formula, functional, remark, result
"junction between Al0.5Ga0.5As0.6875Sb0.3125 and AlSb0.3125As0.6875, coherently strained to (001)-oriented AlSb0.3125As0.6875", HSE06 + SOC, -, conduction band offset E_c(AlSb0.3125As0.6875) − E_c(Al0.5Ga0.5As0.6875Sb0.3125) -0.100 eV; valence band offset E_v(Al0.5Ga0.5As0.6875Sb0.3125) − E_v(AlSb0.3125As0.6875) 0.242 eV; theoretical band gap of Al0.5Ga0.5As0.6875Sb0.3125 1.457 eV; theoretical band gap of AlSb0.3125As0.6875 1.599 eV
"junction between β-In0.25Al0.75GaO3 and β-Ga1.5Al0.5O3, coherently strained to (−201)-oriented β-Ga1.5Al0.5O3", a dielectric-dependent hybrid + SOC, -, conduction band offset E_c(β-Ga1.5Al0.5O3) − E_c(β-In0.25Al0.75GaO3) -0.157 eV; theoretical band gap of β-In0.25Al0.75GaO3 5.602 eV; theoretical band gap of β-Ga1.5Al0.5O3 5.554 eV
"junction between Ga0.8125In0.1875As and GaSb0.375As0.625, coherently strained to (001)-oriented In0.3125Al0.6875As", HSE06 + SOC, -, conduction band offset E_c(GaSb0.375As0.625) − E_c(Ga0.8125In0.1875As) 0.272 eV; valence band offset E_v(Ga0.8125In0.1875As) − E_v(GaSb0.375As0.625) -0.332 eV; theoretical band gap of Ga0.8125In0.1875As 0.840 eV; theoretical band gap of GaSb0.375As0.625 0.780 eV
"junction between CdTe0.25S0.75 and MgTe0.1875Se0.8125, coherently strained to (001)-oriented ZnTe", HSE06 + SOC, -, conduction band offset E_c(MgTe0.1875Se0.8125) − E_c(CdTe0.25S0.75) 1.118 eV; valence band offset E_v(CdTe0.25S0.75) − E_v(MgTe0.1875Se0.8125) 0.448 eV; theoretical band gap of CdTe0.25S0.75 1.414 eV; theoretical band gap of MgTe0.1875Se0.8125 2.980 eV
"junction between Si0.0625Ge0.875Sn0.0625 and Ge0.75Si0.25, coherently strained to (001)-oriented Ge0.75Si0.25", HSE06 + SOC, -, conduction band offset E_c(Ge0.75Si0.25) − E_c(Si0.0625Ge0.875Sn0.0625) -0.011 eV; valence band offset E_v(Si0.0625Ge0.875Sn0.0625) − E_v(Ge0.75Si0.25) 0.320 eV; theoretical band gap of Si0.0625Ge0.875Sn0.0625 0.615 eV; theoretical band gap of Ge0.75Si0.25 0.925 eV
"junction between CdTe0.3125S0.6875 and Ga0.625Al0.375Sb, coherently strained to (110)-oriented GaSb", HSE06 + SOC, this method failed a lab check: barrier for electrons, conduction band offset E_c(Ga0.625Al0.375Sb) − E_c(CdTe0.3125S0.6875) 0.935 eV
"junction between MgSe0.4375S0.5625 and CdSe0.0625S0.9375, coherently strained to (110)-oriented InP", HSE06 + SOC, -, conduction band offset E_c(CdSe0.0625S0.9375) − E_c(MgSe0.4375S0.5625) -1.219 eV; valence band offset E_v(MgSe0.4375S0.5625) − E_v(CdSe0.0625S0.9375) -0.419 eV; theoretical band gap of MgSe0.4375S0.5625 3.666 eV; theoretical band gap of CdSe0.0625S0.9375 2.028 eV
"junction between Hg0.25Mg0.75S0.75Te0.25 and Zn0.75Mg0.25Se0.9375Te0.0625, coherently strained to (001)-oriented Zn0.75Cd0.25Se", HSE06 + SOC, -, conduction band offset E_c(Zn0.75Mg0.25Se0.9375Te0.0625) − E_c(Hg0.25Mg0.75S0.75Te0.25) 0.468 eV; valence band offset E_v(Hg0.25Mg0.75S0.75Te0.25) − E_v(Zn0.75Mg0.25Se0.9375Te0.0625) -0.023 eV; theoretical band gap of Hg0.25Mg0.75S0.75Te0.25 1.908 eV; theoretical band gap of Zn0.75Mg0.25Se0.9375Te0.0625 2.353 eV
Hg0.4375Cd0.5625S/Hg0.625Cd0.375S on InP(001), HSE06 + SOC, -, conduction band offset E_c(Hg0.625Cd0.375S) − E_c(Hg0.4375Cd0.5625S) -0.208 eV; valence band offset E_v(Hg0.4375Cd0.5625S) − E_v(Hg0.625Cd0.375S) -0.134 eV; theoretical band gap of Hg0.4375Cd0.5625S 1.268 eV; theoretical band gap of Hg0.625Cd0.375S 0.926 eV
"junction between GaAs and Al0.625Ga0.375As0.875P0.125, coherently strained to (001)-oriented GaAs", HSE06 + SOC, -, conduction band offset E_c(Al0.625Ga0.375As0.875P0.125) − E_c(GaAs) 0.237 eV; valence band offset E_v(GaAs) − E_v(Al0.625Ga0.375As0.875P0.125) 0.408 eV; theoretical band gap of GaAs 1.304 eV; theoretical band gap of Al0.625Ga0.375As0.875P0.125 1.949 eV
"junction between MgSe0.75S0.25 and Hg0.125Zn0.3125Mg0.5625Se, coherently strained to (110)-oriented InP", HSE06 + SOC, -, conduction band offset E_c(Hg0.125Zn0.3125Mg0.5625Se) − E_c(MgSe0.75S0.25) -0.597 eV; valence band offset E_v(MgSe0.75S0.25) − E_v(Hg0.125Zn0.3125Mg0.5625Se) -0.631 eV; theoretical band gap of MgSe0.75S0.25 3.614 eV; theoretical band gap of Hg0.125Zn0.3125Mg0.5625Se 2.386 eV
"junction between GaAs and Al0.875Ga0.125As0.875P0.0625Sb0.0625, coherently strained to (001)-oriented GaAs", HSE06 + SOC, -, conduction band offset E_c(Al0.875Ga0.125As0.875P0.0625Sb0.0625) − E_c(GaAs) 0.106 eV; valence band offset E_v(GaAs) − E_v(Al0.875Ga0.125As0.875P0.0625Sb0.0625) 0.389 eV; theoretical band gap of GaAs 1.304 eV; theoretical band gap of Al0.875Ga0.125As0.875P0.0625Sb0.0625 1.800 eV
In0.0625Ga0.9375As0.625Sb0.375/GaAs0.5Sb0.5 on InAs0.375P0.625(001), HSE06 + SOC, -, conduction band offset E_c(GaAs0.5Sb0.5) − E_c(In0.0625Ga0.9375As0.625Sb0.375) 0.138 eV; valence band offset E_v(In0.0625Ga0.9375As0.625Sb0.375) − E_v(GaAs0.5Sb0.5) -0.012 eV; theoretical band gap of In0.0625Ga0.9375As0.625Sb0.375 0.467 eV; theoretical band gap of GaAs0.5Sb0.5 0.593 eV
"junction between InP0.5As0.5 and Ga0.4375In0.5625As, coherently strained to (001)-oriented InP", HSE06 + SOC, -, conduction band offset E_c(Ga0.4375In0.5625As) − E_c(InP0.5As0.5) -0.095 eV; valence band offset E_v(InP0.5As0.5) − E_v(Ga0.4375In0.5625As) -0.138 eV; theoretical band gap of InP0.5As0.5 0.834 eV; theoretical band gap of Ga0.4375In0.5625As 0.601 eV
"junction between Ga0.9375In0.0625N and In0.1875Al0.4375Ga0.375N, coherently strained to (10−10)-oriented GaN", HSE06 + SOC, -, conduction band offset E_c(In0.1875Al0.4375Ga0.375N) − E_c(Ga0.9375In0.0625N) 0.103 eV; theoretical band gap of Ga0.9375In0.0625N 2.991 eV; theoretical band gap of In0.1875Al0.4375Ga0.375N 3.281 eV
Si0.25Ge0.75/Si0.5Ge0.5 on Si0.25Ge0.75(001), HSE06 + SOC, -, conduction band offset E_c(Si0.5Ge0.5) − E_c(Si0.25Ge0.75) -0.258 eV; valence band offset E_v(Si0.25Ge0.75) − E_v(Si0.5Ge0.5) 0.159 eV; theoretical band gap of Si0.25Ge0.75 0.925 eV; theoretical band gap of Si0.5Ge0.5 0.826 eV
"junction between Ge0.90625Si0.09375 and AlP0.0625As0.9375, coherently strained to (110)-oriented GaAs", HSE06 + SOC, this method failed a lab check: barrier for electrons, conduction band offset E_c(AlP0.0625As0.9375) − E_c(Ge0.90625Si0.09375) -0.011 eV
"junction between CdTe0.75S0.25 and Cd0.875Mg0.125Se0.375Te0.625, coherently strained to (001)-oriented CdTe0.75S0.25", HSE06 + SOC, -, conduction band offset E_c(Cd0.875Mg0.125Se0.375Te0.625) − E_c(CdTe0.75S0.25) 0.054 eV; valence band offset E_v(CdTe0.75S0.25) − E_v(Cd0.875Mg0.125Se0.375Te0.625) 0.118 eV; theoretical band gap of CdTe0.75S0.25 1.156 eV; theoretical band gap of Cd0.875Mg0.125Se0.375Te0.625 1.329 eV
Hg0.125Mg0.875Se0.0625Te0.9375/Hg0.1875Cd0.8125Se0.25Te0.75 on CdTe(001), HSE06 + SOC, -, conduction band offset E_c(Hg0.1875Cd0.8125Se0.25Te0.75) − E_c(Hg0.125Mg0.875Se0.0625Te0.9375) -1.039 eV; valence band offset E_v(Hg0.125Mg0.875Se0.0625Te0.9375) − E_v(Hg0.1875Cd0.8125Se0.25Te0.75) -0.471 eV; theoretical band gap of Hg0.125Mg0.875Se0.0625Te0.9375 2.284 eV; theoretical band gap of Hg0.1875Cd0.8125Se0.25Te0.75 0.774 eV
"junction between GaAs and In0.125Al0.625Ga0.25P, coherently strained to (001)-oriented GaAs", HSE06 + SOC, -, conduction band offset E_c(In0.125Al0.625Ga0.25P) − E_c(GaAs) -0.081 eV; valence band offset E_v(GaAs) − E_v(In0.125Al0.625Ga0.25P) 0.697 eV; theoretical band gap of GaAs 1.304 eV; theoretical band gap of In0.125Al0.625Ga0.25P 1.921 eV
"junction between In0.3125Ga0.6875As0.75P0.25 and Ge, coherently strained to (110)-oriented GaAs", HSE06 + SOC, this method failed a lab check: barrier for electrons, conduction band offset E_c(Ge) − E_c(In0.3125Ga0.6875As0.75P0.25) 0.051 eV
"junction between PbSnO3 and PbZrO3, coherently strained to (001)-oriented Ba0.5Pb0.5HfO3", a dielectric-dependent hybrid + SOC, this method failed a lab check: barrier for electrons, conduction band offset E_c(PbZrO3) − E_c(PbSnO3) 0.788 eV
"junction between β-AlGaO3 and β-AlGa0.75In0.25O3, coherently strained to (010)-oriented β-Al1.5Ga0.5O3", a dielectric-dependent hybrid + SOC, -, conduction band offset E_c(β-AlGa0.75In0.25O3) − E_c(β-AlGaO3) -0.590 eV; theoretical band gap of β-AlGaO3 6.500 eV; theoretical band gap of β-AlGa0.75In0.25O3 5.974 eV
"junction between Ga0.875In0.125P and GaP0.375As0.625, coherently strained to (110)-oriented In0.25Al0.75P", HSE06 + SOC, -, conduction band offset E_c(GaP0.375As0.625) − E_c(Ga0.875In0.125P) -0.016 eV; valence band offset E_v(Ga0.875In0.125P) − E_v(GaP0.375As0.625) -0.279 eV; theoretical band gap of Ga0.875In0.125P 2.114 eV; theoretical band gap of GaP0.375As0.625 1.818 eV
"junction between KNbO3 and SrSn0.5Zr0.5O3, coherently strained to (001)-oriented SrSn0.5Zr0.5O3", a dielectric-dependent hybrid + SOC, this method failed a lab check: barrier for electrons, conduction band offset E_c(SrSn0.5Zr0.5O3) − E_c(KNbO3) 3.106 eV
"junction between Zn0.375Cd0.625S0.6875Te0.3125 and InP, coherently strained to (110)-oriented InP", HSE06 + SOC, this method failed a lab check: barrier for electrons, conduction band offset E_c(InP) − E_c(Zn0.375Cd0.625S0.6875Te0.3125) -0.007 eV
"junction between AlSb0.1875As0.8125 and Al0.3125Ga0.6875As0.8125Sb0.1875, coherently strained to (001)-oriented InP", HSE06 + SOC, -, conduction band offset E_c(Al0.3125Ga0.6875As0.8125Sb0.1875) − E_c(AlSb0.1875As0.8125) -0.055 eV; valence band offset E_v(AlSb0.1875As0.8125) − E_v(Al0.3125Ga0.6875As0.8125Sb0.1875) -0.361 eV; theoretical band gap of AlSb0.1875As0.8125 1.491 eV; theoretical band gap of Al0.3125Ga0.6875As0.8125Sb0.1875 1.075 eV
"junction between Ge0.03125Si0.96875 and Ge0.28125Si0.71875, coherently strained to (001)-oriented Si", HSE06 + SOC, -, conduction band offset E_c(Ge0.28125Si0.71875) − E_c(Ge0.03125Si0.96875) 0.081 eV; valence band offset E_v(Ge0.03125Si0.96875) − E_v(Ge0.28125Si0.71875) -0.263 eV; theoretical band gap of Ge0.03125Si0.96875 1.097 eV; theoretical band gap of Ge0.28125Si0.71875 0.915 eV
InAs0.625Sb0.375/In0.875Al0.125As0.25Sb0.75 on InP0.3125Sb0.6875(001), HSE06 + SOC, a layer has next to no gap, conduction band offset E_c(In0.875Al0.125As0.25Sb0.75) − E_c(InAs0.625Sb0.375) 0.416 eV; valence band offset E_v(InAs0.625Sb0.375) − E_v(In0.875Al0.125As0.25Sb0.75) -0.118 eV; theoretical band gap of InAs0.625Sb0.375 -0.086 eV; theoretical band gap of In0.875Al0.125As0.25Sb0.75 0.212 eV
"junction between PbTi0.5Zr0.5O3 and Pb0.5Ba0.5TiO3, coherently strained to (001)-oriented PbTi0.5Zr0.5O3", a dielectric-dependent hybrid + SOC, this method failed a lab check: barrier for electrons, conduction band offset E_c(Pb0.5Ba0.5TiO3) − E_c(PbTi0.5Zr0.5O3) -0.733 eV
"junction between Ge0.40625Si0.59375 and Ge0.21875Si0.78125, coherently strained to (001)-oriented Si", HSE06 + SOC, -, conduction band offset E_c(Ge0.21875Si0.78125) − E_c(Ge0.40625Si0.59375) -0.073 eV; valence band offset E_v(Ge0.40625Si0.59375) − E_v(Ge0.21875Si0.78125) 0.198 eV; theoretical band gap of Ge0.40625Si0.59375 0.831 eV; theoretical band gap of Ge0.21875Si0.78125 0.956 eV
"junction between CdSe and Cd0.75Zn0.25Se, coherently strained to (001)-oriented GaSb", HSE06 + SOC, -, conduction band offset E_c(Cd0.75Zn0.25Se) − E_c(CdSe) 0.119 eV; valence band offset E_v(CdSe) − E_v(Cd0.75Zn0.25Se) -0.056 eV; theoretical band gap of CdSe 1.388 eV; theoretical band gap of Cd0.75Zn0.25Se 1.450 eV